We ran HSE06 on V5Ir(010) surface (space group Cmmm) (film thickness 12.5 Å) and found that its work function is 4.86 eV.